Computed values

DFT-r2SCAN gives GaMn2Li2Te5 in P1 a density of 4.52 g/cm³, an energy above competing phases of 70 meV/atom, a cohesive energy of 3.03 eV/atom and a states at Fermi level of 0.33 per eV per atom.

r2SCAN+rVV10 predicts that IrSbTe4 in P1 has a density of 7.60 g/cm³, an energy above competing phases of 148 meV/atom and a cohesive energy of 3.50 eV/atom.

revTPSS predicts that Co2Mg3 in P4_132 has a density of 4.16 g/cm³ and a states at Fermi level of 0.47 per eV per atom.

DFT-r2SCAN gives Ni2SrC2 in Cmmm a density of 5.07 g/cm³, an energy above competing phases of 204 meV/atom, a cohesive energy of 5.21 eV/atom and a states at Fermi level of 0.59 per eV per atom.

DFT-r2SCAN gives Co8Si in I4/mmm a density of 8.49 g/cm³, an energy above competing phases of 55 meV/atom, a cohesive energy of 4.77 eV/atom and a states at Fermi level of 0.64 per eV per atom.

r2SCAN+rVV10 gives Ag2Cu2O5Se in P4/mbm a density of 7.20 g/cm³, an energy above competing phases of 339 meV/atom, a cohesive energy of 3.49 eV/atom and a states at Fermi level of 0.34 per eV per atom.

DFT-r2SCAN gives LaMoN3 in P31c a density of 6.55 g/cm³, an energy above competing phases of 109 meV/atom and a cohesive energy of 5.78 eV/atom.

r2SCAN+rVV10 predicts that InGeSb in Pbcn has a density of 5.65 g/cm³, an energy above competing phases of 75 meV/atom, a cohesive energy of 3.23 eV/atom and a states at Fermi level of 0.00 per eV per atom.

r2SCAN+rVV10 predicts that SnHf2O6 in P2_1/c has a density of 9.04 g/cm³, an energy above competing phases of 21 meV/atom and a cohesive energy of 6.98 eV/atom.

DFT-r2SCAN predicts that SmMn2Ge2 in P21/m has a density of 7.08 g/cm³ and a states at Fermi level of 0.419 per eV per atom.

r2SCAN+U predicts that BiFe2CrO6 in R3 has a density of 6.88 g/cm³ and an energy above competing phases of 76 meV/atom.

r2SCAN+rVV10 predicts that CuNi3Ge3Si in Pm has a density of 7.62 g/cm³, an energy above competing phases of 77 meV/atom, a cohesive energy of 4.68 eV/atom and a states at Fermi level of 0.30 per eV per atom.

DFT-r2SCAN predicts that SnAlMn4Ge in C2/m has a density of 6.31 g/cm³, an energy above competing phases of 90 meV/atom, a cohesive energy of 3.47 eV/atom and a states at Fermi level of 0.39 per eV per atom.

r2SCAN+rVV10 gives Nb3P4 in C2 a density of 5.33 g/cm³, an energy above competing phases of 366 meV/atom, a cohesive energy of 5.55 eV/atom and a states at Fermi level of 0.67 per eV per atom.

DFT-r2SCAN predicts that In2CuSi2N5 in Pbcn has a density of 5.62 g/cm³, an energy above competing phases of 62 meV/atom and a cohesive energy of 4.77 eV/atom.

r2SCAN+rVV10 gives In2V2Te5 in P63mc a density of 6.23 g/cm³, an energy above competing phases of 43 meV/atom and a cohesive energy of 3.55 eV/atom.

DFT-r2SCAN predicts that WZn3PrN5 in Pna2_1 has a density of 7.18 g/cm³ and an energy above competing phases of 65 meV/atom.

DFT-r2SCAN gives In2CuGeO6 in Pnma a density of 5.91 g/cm³, an energy above competing phases of 149 meV/atom and a cohesive energy of 4.44 eV/atom.

r2SCAN+rVV10 gives AgGaSnO2 in I212121 a density of 7.30 g/cm³, an energy above competing phases of 439 meV/atom, a cohesive energy of 4.00 eV/atom and a states at Fermi level of 0.14 per eV per atom.

r2SCAN+rVV10 gives VTeF in Cmmm a density of 5.91 g/cm³, an energy above competing phases of 153 meV/atom, a cohesive energy of 4.42 eV/atom and a states at Fermi level of 0.30 per eV per atom.

DFT-r2SCAN gives Nb2ZrO5 in P-1 a density of 5.88 g/cm³, an energy above competing phases of 125 meV/atom and a cohesive energy of 6.99 eV/atom.

DFT-r2SCAN gives Li4O in Pmmn a density of 1.07 g/cm³, a cohesive energy of 3.01 eV/atom and a states at Fermi level of 0.19 per eV per atom.

DFT-r2SCAN predicts that PtSi3 in R-3m has a density of 6.46 g/cm³, an energy above competing phases of 53 meV/atom, a cohesive energy of 5.21 eV/atom and a states at Fermi level of 0.24 per eV per atom.

r2SCAN+rVV10 predicts that SnSiF in P2/c (spin polarisation off) has a density of 4.53 g/cm³, a cohesive energy of 4.39 eV/atom and a states at Fermi level of 0.147 per eV per atom.